Simulation summary

1. perovskite SrHfO3 with 1 Ga and 1 Nb both substituting for Hf per 8 formula units, lowest arrangement found, stress-free, space group P-1, pseudocubic axes a ≤ b ≤ c, single domain at 0 K and fixed strain: r2SCAN+rVV10 with PBEsol's Born charges and ε∞ (remark: this method missed its lab check) lowest principal static dielectric constant 28.3, intermediate principal value of the static permittivity tensor 31.1, largest principal component of the total (electronic + ionic) static dielectric tensor 41.3
2. gaseous SiH3(iPr), name: isopropylsilane: ωB97M-V//ωB97X-D3(BJ) cation relaxation energy (E_relaxed − E_neutral geometry) -0.96 eV
3. a single Cu adatom on TiN(111), with a full layer of O in the places of the next N, and H on one O in three: r2SCAN+rVV10 (remark: the adatom is only metastable, as it can react with the surface; an idealized termination) d_min(adatom–O) at the lowest-energy adsorption site 1.91 Å, zad − z_top(clean) at the lowest-energy site 0.19 Å, atoms-in-molecules (AIM) charge at the lowest-energy site 0.61 e, absolute Hirshfeld spin moment of the adatom at its most stable site 0.00 μB
4. gaseous YCl3(SMe2), name: trichloro(dimethyl sulfide)yttrium: ωB97X-D3(BJ) largest Cl–Y–S bond angle 95 degrees
5. the gas-phase reaction TeH(NHMe) → Te + MeNH2: ωB97M(2)//PBE0-D3(BJ) (remark: not checked against measurements; the products need a change of spin) single-step barrier height in enthalpy at 298 K 146.3 kJ mol⁻¹
6. surface step Al(C2H5)3I* + ScI2* → Al(C2H5)2I* + Sc(C2H5)I2* on the Al/Sc-terminated (111) face of Al3Sc: RPBE//rev-vdW-DF2 (remark: the saddle is only one stage's, and another may be higher; DFT didn't follow the whole path) transition-state energy relative to the separately adsorbed reactants 0.43 eV
7. Σ19 (532)[-111] symmetric tilt grain boundary in CsCl-type IrAl: DFT (r2SCAN) minimum Al-Al distance 2.63 Å, minimum Al-Ir distance 2.43 Å, minimum Ir-Ir distance 2.68 Å
8. bare W(110) surface, reaction HfCp(NMe2)3 → C11H22HfN3* + H* (by C-H scission; HfCp(NMe2)3 = (cyclopentadienyl)tris(dimethylamido)hafnium) at a full inhibitor layer of butanoic acid (bound by nPrCOOH → C4H7O* + O* + ½ H2; 4.0 per nm²), in-plane cell area 1.48 nm²: rev-vdW-DF2//r2SCAN+rVV10 (remark: not checked against measurements) transition-state energy relative to the separated reactants 0.18 eV, activation barrier from the adsorbed state 1.05 eV, transition-state energy difference between the inhibited and uninhibited surfaces (inhibited − uninhibited, each at its best site) 2.85 eV
9. second transition state of Ti-O bond breaking during aqueous etching of TiO2 with HCl (modeled by the Ti(OH)3-OTi(OH)3 cluster), 3 further explicit waters, etchant at 1 mol/L, its parts already together, a path on which the metal first binds the new group; at this point: H transfer: B3LYP-D4/C-PCM Ti-O bond distance (bond to the leaving group) 2.022 Å, imag. freq. (abs. value) 799 cm⁻¹
10. pristine Mo(110), ordered monolayer of the thiol C11H24S (R-SH → RS* + ½ H2, R = undecyl): r2SCAN+rVV10 on rev-vdW-DF2 geometries (remark: not checked against measurements; a small difference, which magnifies errors) differential reaction energy per molecule from 3.58 to 4.09 molecules/nm² (negative = favorable) -3.4 eV, differential reaction energy per molecule from 4.09 to 4.77 molecules/nm² (negative = favorable) -3.3 eV
11. InGaZnO4 in a low-density amorphous state at 5.24 g/cm³, In atom (bonded to 6 O; to 5 O without the defect; 2.65 Å from the defect) at interstitial H (charge -1; as a hydroxyl; nearest metals Zn at 2.5 Å, In at 2.7 Å, In at 2.9 Å, Zn at 3.0 Å and In at 3.4 Å): LAK on r2SCAN geometries (remark: such values missed their lab check, which had only other elements; a learned potential made the glass; the structure isn't a minimum in HSE06; it may ionize in a larger cell; metals trap two of the electrons, and in HSE06 such forms are almost never as stable as charge +1) QCC C_Q for In-115 332 MHz
12. H + MoCl5 → HCl + MoCl4 (abstraction, gas phase): transition-state theory with Eckart tunneling on r2SCAN-D4//ωB97X-D3(BJ) (remark: not checked against measurements) decadic logarithm of the reaction rate constant in cm³ per molecule per second at 100 °C in the high-pressure limit -8.8, decadic logarithm of the reaction rate constant in cm³ per molecule per second at 200 °C in the high-pressure limit -9.0, decadic logarithm of the reaction rate constant in cm³ per molecule per second at 300 °C in the high-pressure limit -9.1, decadic logarithm of the reaction rate constant in cm³ per molecule per second at 400 °C in the high-pressure limit -9.2
13. gaseous AlMe2(SMe), name: (methanethiolato)dimethylaluminium: ωB97X-D3(BJ) net atomic charge of aluminum in the Hirshfeld scheme 0.52 e, Hirshfeld partial charge on each Me ligand -0.17 e, Hirshfeld charge on the methanethiolato ligand -0.17 e
14. In-Zn-O in the amorphous phase (In:Zn at. ratio 1:2), Zn atom (bonded to 4 O; 3.60 Å from the defect) at an O vacancy holding two H (charge 0; as two H on metals; the missing O was bonded to 4 In; nearest metals In at 2.3 Å, In at 2.6 Å, In at 2.6 Å, In at 2.8 Å and Zn at 3.0 Å): DFT (r2SCAN) (remark: not checked against measurements; a learned potential made the glass; with the core hole its sign may differ) initial-state Zn 1s core-level shift (CLS) from the mean Zn binding energy in the defect-free film 0.28 eV, initial-state chemical shift of the Zn 1s XPS binding energy from the same atom's defect-free value 0.01 eV
15. Al(100) slab, initially bare, with Cl surface coverage of 9.4 atoms per square nanometre, 1.27 nm² slab cell: rev-vdW-DF2//r2SCAN+rVV10 (remark: a rebuilt layer, which a real surface needn't reach; r2SCAN+rVV10 missed its lab check on level shifts) vacuum level relative to the Fermi level 5.64 eV, work function change upon surface modification 1.20 eV
16. EtSH adsorbed on amorphous HfO2 with 6.7 F per nm², undissociated, 0.84 molecules/nm²: r2SCAN+rVV10 (remark: one small patch, and a learned potential made the glass; the surface is metastable, as it has a lower form) E_def,surf 0.21 eV, adsorbate strain energy (distortion/interaction analysis) 0.04 eV, E_int between the deformed adsorbate and surface -1.43 eV, Ec^nl contribution to E_ads -0.27 eV
17. freestanding Al2O3 thin film with (100) surfaces and 6 cation layers derived from the bulk θ structure (C2/m), indexed with a = 11.8 Å, b = 2.9 Å, c = 5.6 Å, clean slab biaxially strained by +2%: one-shot HSE06 on r2SCAN+rVV10 orbitals and geometries (remark: this method missed its lab check; the k-mesh can miss a band edge) ionization energy from the bulk VBM averaged over both surfaces 7.80 eV
18. CH3CC* → CH2CC* + H* on the Si-terminated tetragonal MoSi2(112) surface: r2SCAN+rVV10//rev-vdW-DF2 (remark: not checked against measurements; the surface itself rearranges) reaction energy with each species adsorbed separately 0.41 eV
19. antipolar Pbca-Hf0.5Zr0.5O2 with 6.25% of the host cations replaced by germanium, εxx = εyy = -2% referred to the polar phase's (001) plane, this phase's own lowest-energy orientation, one SQS realization, Hf15Zr15Ge2O64: r2SCAN+rVV10 volume per cation 32.40 Å³, average in-plane normal stress, (σ1 + σ2)/2, tension positive -5.9 GPa
20. α-cristobalite SiO2(101) surface with 4.9 single silanol groups per nm², F atom (bonded to Si of the surface) of reacted GeF4 (split into F3GeHO (with OH from the slab, with no bond to the surface) and F (on Si)), 0.61 nm⁻² coverage: r2SCAN+rVV10 (remark: other products may be lower) F–Si bond length to the surface 1.59 Å, vertical distance above the highest heavy atom of the adsorbate-free surface -0.4 Å
21. isolated Gd adatom on Ag(111): DFT (PBEsol) (remark: the same calculation in r2SCAN+rVV10 missed its lab check on barriers) hopping diffusion barrier E_hop along the lowest-barrier direction 0.025 eV
22. Al3Ni intermetallic [Pnma, orthorhombic], hop of a host Al atom into an adjacent Al vacancy, atom leaves the 8d Al site for a symmetry-related one 2.72 Å away, moving by (-0.34, 0.11, 0.27) in direct coordinates: LAK + a wind-force scattering model (remark: the same calculation in r2SCAN missed its lab check; its sign is often wrong in transition metals) wind effective charge–resistivity product K for current along the hop direction (negative if the atom is pushed with the electrons) -122 μΩ cm
23. CoCp2 adsorbed on Si(100)-(2×1), with one Cl on each dimer atom, undissociated, 0.85 molecules/nm²: r2SCAN+rVV10 (remark: not checked against measurements; the gap nearly closes, so it's sensitive to the cell and method) adsorption energy (negative if bound) -0.92 eV
24. anatase TiO2 with 2 In for Ti and 2 Ta for Ti in 8 formula units, lowest arrangement found, stress-free, space group P-1, the ideal anatase cell's axes a ≤ b: PBEsol on r2SCAN+rVV10 geometries (remark: not checked against measurements) average BEC of Ta along a 5.84 e, mean Born effective charge Z*bb of Ta 5.54 e, mean Born effective charge Z*cc of Ta 6.37 e, average BEC of O along a -2.77 e, mean Born effective charge Z*bb of O -2.72 e, mean Born effective charge Z*cc of O -2.53 e